First-principles data

MgV3O8 (space group C2/c, #15) | HSE | optical dielectric constant 4.01 | refr. index 2.00 | Δn 0.061 | reflectance in the transparent region below the gap 0.111 | electronic polarizability 17.8 Å³ per formula unit
La4PdO7 (space group C2/m, #12) | r²SCAN (remark: has imaginary modes) | phonon ω_min (imaginary modes negative) -165 cm-1 | phonon cutoff frequency 676 cm-1 | highest zone-centre LO frequency 644 cm-1
HgCd3S4 (space group Pmn2_1, #31), holes | HSE06 + spin-orbit coupling | maximum power factor divided by relaxation time at 300 K 10 ×10¹⁰ W/(m K² s) | maximum power factor divided by relaxation time at 600 K 30 ×10¹⁰ W/(m K² s) | maximum power factor divided by relaxation time at 900 K 50 ×10¹⁰ W/(m K² s)
AgTaO2F2 (space group P21/m) | r²SCAN | vibrational free energy at 50 K 53 meV/atom | vibrational free energy at 100 K 49 meV/atom | vibrational free energy at 200 K 33 meV/atom | vibrational free energy at 298 K 8 meV/atom | vibrational free energy at 600 K -106 meV/atom | vibrational free energy at 1000 K -314 meV/atom
Ca2CrVO7 (space group Cm) | r2SCAN+U and HSE06 | elastic modulus c11 147 GPa | elastic modulus c12 55.3 GPa | elastic modulus c13 68.2 GPa | elastic modulus c22 98.6 GPa | elastic modulus c23 67.3 GPa | elastic modulus c33 114 GPa
tetragonal lanthanum oxyfluoride, T = 300 K | r²SCAN | percentage ratio of third-order to harmonic forces under classical thermal sampling 14 | % of heat-carrying phonon scattering from 4ph processes 6 | Wigner coherence term as a percentage of total κL 3
AgCd2GaS4 (space group I-42m, #121) | r2SCAN + spin-orbit coupling | intrinsic σ/τ at 900 K 0.0012 ×10¹⁸ per Ω m s
CaBi2O(BO3)2 (space group Pnma) | r2SCAN+rVV10 and r2SCAN | average energy of the polar longitudinal-optic modes 50 meV
neodymium magnesium titanate (space group P2_1/c, #14), T = 600 K | r²SCAN | median MFP of heat-carrying phonons 34 nm | median group speed of heat-conducting phonon modes 3.4 km s⁻¹ | median relaxation time of heat-carrying phonons 8.2 ps
lanthanum heptatantalate (space group P-6c2, #188) | HSE | optical dielectric constant 4.71 | refr. index 2.17 | Δn 0.064 | reflectance in the transparent region below the gap 0.136 | electronic polarizability 44.6 Å³ per formula unit
Cr4AlB6 MAB phase | r²SCAN | phonon cutoff frequency 959 cm-1 | mean phonon frequency 489 cm-1 | Debye temperature ΘD based on the mean phonon frequency ⟨ω⟩ 938 K | largest phonon band gap 38 cm-1 | vibrational zero-point energy 91.0 meV/atom | cV(298 K) 0.590 kJ/(kg K)
HfSnO4 (space group I41md), at 300 K | r²SCAN | median MFP of heat-carrying phonons 67 nm | median group speed of heat-conducting phonon modes 3.2 km s⁻¹ | median relaxation time of heat-carrying phonons 20 ps
HgZnS2 (space group P-4m2, #115) | r²SCAN | powder d_eff 32.6 pm/V | maximum SHG coefficient d for parallel pump and harmonic polarizations 44.5 pm/V | Miller's rule coefficient Δ 0.144 pm/V
AgSiP (space group R3m, #160) | HSE | optical dielectric constant 10.7 | refr. index 3.27 | Δn 0.165 | reflectance in the transparent region below the gap 0.283 | electronic polarizability 11.3 Å³ per formula unit
KVOF4 (space group P2_1/c, #14) | r²SCAN | ε(0) 7.0
Y3Ni2Ge3 (space group Cmcm, #63) | r²SCAN | energy of the highest-frequency phonon mode 31 meV
Sn3As4 (space group P-43m, #215) | r2SCAN+rVV10 | energy above the convex hull 14 meV/atom | crystal binding energy relative to isolated atoms 3.30 eV atom⁻¹ | density 5.65 g/cm^3 | DFT+SOC formation energy -0.068 eV atom⁻¹
Li3BS3 (space group Pnma), electrons | HSE06 + spin-orbit coupling | thermopower S with 1e+18 carriers/cm³ at 900 K -744 μV/K | thermopower S with 1e+19 carriers/cm³ at 900 K -546 μV/K | thermopower S with 1e+20 carriers/cm³ at 900 K -348 μV/K | thermopower S with 1e+21 carriers/cm³ at 900 K -154 μV/K
MgAlO(PO4) (space group P2_1/c, #14), T = 600 K | r²SCAN | lattice thermal conductivity κL 4.1 W m-1 K-1 | lattice thermal conductivity κl in the absence of isotopic disorder 4.1 W m-1 K-1 | lattice thermal conductivity κL for 100 nm grains 3.2 W m-1 K-1 | lattice thermal diffusivity αL 1.4 mm²/s | volumetric heat capacity at constant volume 2.93 MJ/(m³ K) | anharmonic linewidth/frequency (heat-capacity-weighted, %) 3.1
CsLuW2O8 (space group P2/c, #13), T = 600 K | r²SCAN | frequency ω at which the normalized cumulative κL reaches 50% 52 cm-1 | frequency ω at which the normalized cumulative κL reaches 90% 456 cm-1
Y2NiB4O10 (space group P2_1/c, #14), T = 300 K | r2SCAN+U | median MFP of heat-carrying phonons 69 nm | median group speed of heat-conducting phonon modes 4.5 km s⁻¹ | median relaxation time of heat-carrying phonons 16 ps
Sr2MnWO6 (space group P2_1/c, #14), T = 600 K | r2SCAN+U | frequency ω at which the normalized cumulative κL of 100 nm grains reaches 50% 61 cm-1 | frequency ω at which the normalized cumulative κL of 100 nm grains reaches 90% 355 cm-1
CaAl2Te4 (space group P4/nbm, #125), T = 300 K | r2SCAN+rVV10 | lattice thermal conductivity along the a axis within a single 100 nm grain 0.92 W m-1 K-1 | κL ∥ b (within one 100 nm grain) 0.92 W m-1 K-1 | intragranular κ_lat along the c axis (grain size 100 nm) 2.2 W m-1 K-1
SrErCuS3 (space group Cmcm, #63), holes | r2SCAN + spin-orbit coupling | thermopower S with 1e+18 carriers/cm³ at 600 K 666 μV/K | thermopower S with 1e+19 carriers/cm³ at 600 K 469 μV/K | thermopower S with 1e+20 carriers/cm³ at 600 K 279 μV/K | thermopower S with 1e+21 carriers/cm³ at 600 K 121 μV/K